DFT results

rev-vdW-DF2 gives the CHCCHCCH/Ru(0001) adsorption system (remark: this method missed its lab check) a formation energy (against CH4(g) and H2(g)) of 4.47 eV.

rev-vdW-DF2 predicts that CH3N(CH3)CH2CN(CH)CH3 adsorbed on Al/Co-terminated CoAl(110) (remark: this method missed its lab check) has a formation energy (against CH4(g), NH3(g) and H2(g)) of 5.54 eV.

HISS predicts that interstitial Cl in a-InGaZnO4 at a reduced density of 4.75 g/cm³ (at a site hosting a chloride anion at q = -1, Cl coordinated to Zn (2.60 Å) and In (2.65 Å), E_F = E_C, ½Cl2 reference) (remark: a learned potential made the glass; not checked against measurements; one site in one model) has a formation energy (charge -1) of -1.77 eV.

RPBE//rev-vdW-DF2 predicts that CH3C(O)CHC(C)O adsorbed on the (111) facet of CoSi2 with Si as the terminating layer (remark: the same calculation in rev-vdW-DF2 missed its lab check; the surface itself rearranges) has a formation energy (against CH4(g), H2O(g) and H2(g)) of 7.15 eV.

RPBE//rev-vdW-DF2 predicts that cyclo[C(CHCH)CCHCHCHCH] adsorbed on Mo(321) (remark: the same calculation in rev-vdW-DF2 missed its lab check) has a formation energy (against CH4(g) and H2(g)) of 9.25 eV.

RPBE//rev-vdW-DF2 gives Ir(cyclo[C(CHCH3)CHCHCHCH])(cod) adsorbed on Si-terminated IrSi(011) (axes b < a < c) (cod: 1,5-cyclooctadiene) (remark: the same calculation in rev-vdW-DF2 missed its lab check; some starts fell apart, so it may be short-lived) a formation energy (against Ir(s), CH4(g) and H2(g)) of 18.14 eV.

HISS predicts that the F_O defect in a-In-Ga-Zn-O with a cation ratio of In:Ga:Zn = 2:2:1 (site-averaged, Fermi level at the conduction band minimum (n-type limit), ½F2 and ½O2 references) (remark: a learned potential made the glass; not checked against measurements; some sites trap no further electrons) has a formation energy (charge +1) of -0.62 eV.

RPBE//rev-vdW-DF2 predicts that CF3CO* on I-precovered Rh(111), 4.0 I nm⁻² (A = 1.01 nm²) (remark: the same calculation in rev-vdW-DF2 missed its lab check on clean surfaces) has a formation energy (against H2O(g), CH4(g), HF(g) and H2(g)) of 5.38 eV and a change in adsorption energy from the clean surface (positive if weaker) of 0.28 eV.

HSE06 predicts that substitutional F on the O site in amorphous Ga-Zn-O (Ga:Zn = 1:5) (site: O, original bonds: Zn 1.93/1.95/1.95/2.02 Å, Fermi level: CBM, reference states: ½F2 and ½O2) (remark: a learned potential made the glass; not checked against measurements; one site in one model; the ion has left its site, so it's more like an interstitial near a neutral vacancy) has a formation energy (charge -1) of 0.21 eV.

HISS predicts that interstitially incorporated H close to where an amorphous HfO2 film meets a single layer of WSe2 (6.7 Å into the amorphous HfO2 from interface 2, bonded to 1 O at charge +1, bonded to 2 Hf at charge -1, Fermi level at the VBM of monolayer WSe2, against H2 molecules) (remark: one site in one model; not checked against measurements) has a formation energy (charge +1) of -0.76 eV and a formation energy (charge -1) of 2.30 eV.

DD-PBE0 gives an interstitial O2 molecule in amorphous Ga-Zn oxide (Ga:Zn = 5:1) (at a site beside a void where it rests at charge 0 as a triplet O2 molecule, with O bonded to Zn at 2.46 Å, and O bonded to no metal, Fermi level at the conduction band minimum, against O2 gas) (remark: a learned potential made the glass; not checked against measurements, and a related check on crystals missed; without dispersion; one site in one model) a formation energy (charge 0) of 1.66 eV, a formation energy (charge -1) of -0.01 eV and a formation energy (charge -2) of -1.60 eV.

rev-vdW-DF2 gives BBB on Ni-terminated δ-Ni2Si(100), indexed with b < a < c (remark: this method missed its lab check) a formation energy (against BH3(g) and H2(g)) of -2.03 eV.

r²SCAN+rVV10//rev-vdW-DF2 predicts that Ti(cyclo[CCHCHCHCH])Cl3 adsorbed on Al-terminated Al3Ti(110) (remark: the same calculation in rev-vdW-DF2 missed its lab check) has a formation energy (against Ti(s), CH4(g), HCl(g) and H2(g)) of 0.33 eV.

rev-vdW-DF2 predicts that Al(CH3)F adsorbed at the Al-terminated γ-TiAl(110) surface (remark: this method missed its lab check) has a formation energy (against Al(s), CH4(g), HF(g) and H2(g)) of -2.05 eV.

DD-PBE0 gives the Cl_O defect in a-In-Ga-Zn-O with a cation ratio of In:Ga:Zn = 1:3:6 (threefold O site in the pristine host with Ga at 1.82 Å and Zn at 1.87 and 1.94 Å, E_F = E_C, ½Cl2 and ½O2 as references) (remark: a learned potential made the glass; not checked against measurements; one site in one model) a formation energy (charge +1) of 2.66 eV.

RPBE//rev-vdW-DF2 gives tmm adsorbed on Si-terminated tetragonal WSi2(112) (tmm: trimethylenemethane) (remark: the same calculation in rev-vdW-DF2 missed its lab check) a formation energy (against CH4(g) and H2(g)) of 3.81 eV.

rev-vdW-DF2 gives ScBr on the Al-precovered (13.8 atoms nm⁻²), Al/Sc-terminated Al3Sc(111) surface (A = 1.16 nm²) (remark: this method missed its lab check on clean surfaces) a formation energy (against Sc(s), HBr(g) and H2(g)) of -1.93 eV and a change in adsorption energy from the clean surface (positive if weaker) of 0.43 eV.

optB88-vdW//rev-vdW-DF2 predicts that the CH3CH(CH3)N/Ni(111) adsorption system (remark: the same calculation in rev-vdW-DF2 missed its lab check) has a formation energy (against CH4(g), NH3(g) and H2(g)) of 1.21 eV.

optB88-vdW//rev-vdW-DF2 gives the CH2C(O)CHCC/Co(0001) adsorption system (remark: the same calculation in rev-vdW-DF2 missed its lab check) a formation energy (against CH4(g), H2O(g) and H2(g)) of 6.10 eV.

HSE06 predicts that the F_O defect in a-In-Ga-Zn-O with a cation ratio of In:Ga:Zn = 10:1:1 (Fermi level at the conduction band edge, reference states ½F2 and ½O2, oxygen site with original nearest neighbors Zn (2.03 Å) and In (2.13, 2.16, 2.37 Å)) (remark: a learned potential made the glass; not checked against measurements; one site in one model) has a formation energy (charge +1) of -1.32 eV and a formation energy (charge -1) of 0.02 eV.

HISS gives O vacancy near the amorphous Al2O3/amorphous InGaZnO4 interface (z = 3.1 Å into a-Al2O3 (z = 0 at interface 2), bonding neighbors: 3 Al, E_F = 0 at the a-InGaZnO4 VBM, O2 molecules as chemical potential reference) (remark: one site in one model; not checked against measurements) a formation energy (charge +1) of 1.85 eV and a formation energy (charge 0) of 6.11 eV.

HSE06 predicts that H interstitial near the interfaces of HfO2 on SiO2 on Si(001) (0.2 Å into the amorphous SiO2 from interface 1, the upper (001) face of Si against SiO2, bonded to 2 Si at charge +1, bonded to 1 Si at charge -1, Fermi level at the VBM of Si, against H2 molecules) (remark: one site in one model; not checked against measurements) has a formation energy (charge 0) of 1.20 eV and a formation energy (charge -1) of 1.86 eV.

RPBE//rev-vdW-DF2 predicts that adsorbed MoO2(HBr)(NH2)Br on β-phase Mo2N(001) with a mixed Mo–N termination (remark: the same calculation in rev-vdW-DF2 missed its lab check; some starts fell apart, so it may be short-lived) has a formation energy (against Mo(s), HBr(g), NH3(g), H2O(g) and H2(g)) of -3.86 eV.

DD-PBE0 gives interstitial Cl in amorphous In-Zn oxide (In:Zn = 1:2) (at a site where it rests at charge -1 as a chloride ion, with Cl bonded to In at 2.64 Å, Zn at 2.82 Å, In at 2.89 Å, Fermi level at the conduction band minimum, against ½Cl2) (remark: a learned potential made the glass; not checked against measurements; one site in one model) a formation energy (charge -1) of -0.98 eV.